Calculated properties

Q: What does PBE0 give for the N_O–Zn_Ga pair in monoclinic Ga₂O₃ (remark: N_O–Zn_Ga(+6) is lower with its parts further apart; N_O–Zn_Ga(+6) may not be converged; the host may rearrange around N_O–Zn_Ga(+4))?
A: The (6+/4+) defect level above the top of the valence band is 0.75 eV.